First-principles data

Si [Fd-3m], cleavage through a sheet of interstitial H in the (111) plane, 15.61 H per nm² or 2 per primitive cell of the plane, neutral cell, cut between atomic planes 2.36 Å apart by r2SCAN (remark: the guests by themselves already part the crystal) => cohesive stress at a rigid separation of 2.2 Å 0.01 GPa
Co [P63/mmc], cleavage through a sheet of interstitial C in the (0001) plane, 4.78 C per nm² or 1 per 4 primitive cells of the plane, neutral cell, cut between atomic planes 1.98 Å apart by PBEsol => cohesive stress at a rigid separation of 2.2 Å 4.74 GPa